| Crystal | Case | Method | Remark | Result |
|---|---|---|---|---|
| non-crystalline ZrO2 | reaction Zr-O + HBr → Zr-Br + H-O of one molecule with one Zr-O bond, one bond selected for low E_TS, r = 1.94 Å, CN(attacked Zr) = 6 O, CN(leaving O) = 2 Zr, θ(Zr–O–Zr) = 150° | r2SCAN+rVV10 | a learned potential made the glass; other bonds change too; the molecule falls apart with no barrier; the attacked bond doesn't fully break | zero-point vibrational energy correction to the reaction energy (isolated molecule and bare glass as reactants) 0.18 eV |
| clean InAs(110) surface | etch step *AsH + HF(g) → F (on 1 In) + *AsH-H (HF splitting its H-F bond; once the site has reacted with 1 HF), supercell cross-section 1.57 nm² | r2SCAN+rVV10 | the product is barely a minimum | zero-point energy difference, product minus isolated reactants 0.00 eV |
| non-crystalline GeO2 | reaction Ge-O + HCl → Ge-Cl + H-O of one molecule with one Ge-O bond, for one representative 1.74 Å Ge–O bond, attacked Ge coordinated by 4 O, leaving O by 2 Ge, Ge–O–Ge angle 127° | r2SCAN+rVV10 | a learned potential made the glass; the attacked bond doesn't fully break | zero-point vibrational energy correction to the reaction energy (isolated molecule and bare glass as reactants) 0.15 eV |
| Si(100)-(2×1), with one H on each dimer atom | etch step (*Si)2SiI2 + I(g) → (*Si)SiI3 + *Si• (I• breaking the Si-Si back bond; once the site has reacted with 1 HI), 1.18 nm² cell | r2SCAN+rVV10 | its electronic state is in doubt; without the halogen atom's spin-orbit coupling | difference in zero-point vibrational energy between the product and the separated reactants 0.01 eV |
| F-covered Ta(110) (3.3 F atoms per nm² on the terrace) | etch step *TaOF + *F → TaOF2(g) (the Ta is an adatom, and takes F from the terrace), 1.23 nm^2 surface supercell | r2SCAN+rVV10 | the open-shell product is less sure | zero-point correction to the reaction energy to the separated products -0.03 eV |
| adsorbate-free Mo(110) | reaction CoCp2 → Co(C5H5)* + C5H5* (dissociative adsorption), periodic surface cell, 1.12 nm² | r2SCAN+rVV10 | - | zero-point vibrational contribution to the energy of reaction, with the separated reactants as the zero of energy and the product as the final state -0.07 eV |
| clean In2O3(111), bixbyite (D5_3) structure | ligand transfer O* + MoF6 → O-MoF5* + F*, which hands F to a top In atom (originally bonded to 5 O), 1.78 nm^2 surface supercell | r2SCAN+rVV10 | the ligand ends on another atom | difference in zero-point vibrational energy between the product and the separated reactants 0.02 eV |
| Ge(111) terminated with one F per outermost Ge atom | etch step (*Ge)2GeF2 + Cl2(g) → (*Ge)GeClF2 + *GeCl (Cl2 breaking the Ge-Ge back bond; once the site has reacted with 1 F2), 1.25 nm^2 surface supercell | r2SCAN+rVV10 | an adsorbed atom starts beneath the surface; other bonds change too | difference in zero-point vibrational energy between the product and the separated reactants 0.03 eV |
| β-Si3N4(0001) surface with 6.0 OH groups and 6.0 NH groups per nm² | etch step (*N)2(*NH)Si(OH) + HF(g) + NH3(g) → (*N)2(*NH)SiF + H2O(g) + NH3(g) (HF replacing OH, with NH3 as the proton's relay), supercell cross-section 1.50 nm² | r2SCAN+rVV10 | the surface is metastable, as it has a lower form | zero-point energy correction to the reaction energy from separated reactants to separated products 0.00 eV |
| Si0.5Ge0.5(100)-(2×1), with one F on each dimer atom | etch step (*Ge)(*Si)(*SiF)GeF + F2(g) → (*Ge)(*SiF)GeF2 + *SiF (F2 breaking the Ge-Si back bond), at the Ge that starts bonded to F at 1.75, Si at 2.40, Si at 2.47 and Ge at 2.44 Å, whose 2.40 Å bond breaks, 1.22 nm² cell | r2SCAN+rVV10 | one random arrangement of the alloy | zero-point energy difference, product minus isolated reactants 0.06 eV |
| non-crystalline Hf2Si2O5N2 | reaction Hf-N + HCl → Hf-Cl + H-N of one molecule with one Hf-N bond, at one 2.17 Å bond picked as typical, with the attacked Hf bonded to 3 N and 5 O, and the leaving N to 1 Si and 3 Hf at angles of 90°, 109° and 125° to the bond | r2SCAN+rVV10 | a learned potential made the glass; other bonds change too; the molecule falls apart with no barrier; the attacked bond doesn't fully break | zero-point vibrational energy correction to the reaction energy (isolated molecule and bare glass as reactants) 0.17 eV |
| AlN(0001), with three F for every four top Al atoms | etch step *AlF2 + *N + HF(g) + HF(g) → *AlF2-F + *N-H + HF(g), where F is shared with Al (HF splitting its H-F bond over AlF2 and N, with a second HF as the proton's relay), 1.00 nm² cell | r2SCAN+rVV10 | other bonds change too; the polar slab has an unscreened field | zero-point energy correction to the reaction energy from separated reactants to separated products 0.14 eV |